SrAl2 (Imma); r2SCAN; superconducting critical temperature Tc at μ* = 0.10 0.00 K; superconducting critical temperature Tc at μ* = 0.16 0.00 K